Simulation summary

| Compound | Symmetry | observed | Method | B [GPa] |
|---|---|---|---|---|
| ScZr4Cu | P4/mmm, no. 123 | - | r2SCAN | 83.7 |
| Y2GaTe | Cmcm, no. 63 | - | r2SCAN+rVV10 | 68.8 |
| ordered LaSn0.5Si0.5 | Amm2, no. 38 | - | r2SCAN | 60.4 |
| alpha-VIr | - | - | r2SCAN | 276 |
| RbTl2Ga3F12 | R-3m, no. 166 | - | r2SCAN | 32.0 |
| CaSn3S4 | Pm, no. 6 | - | r2SCAN+rVV10 | 43.4 |
| Sc7Ni2Te2 | Imm2 | - | r2SCAN | 76.9 |
| C15 Laves phase CeRh2 | - | bulk modulus = 70 GPa (approximate value) | r2SCAN | 146 |
| HfTeSe | C2/m | - | r2SCAN+rVV10 | 25.4 |
| PbB5O7F3 | Cmc21 | - | r2SCAN | 32.7 |
| La2NiGe2 | C2/m, no. 12 | - | r2SCAN | 66.7 |
| Mg2B25 | P-4n2, no. 118 | - | r2SCAN | 204 |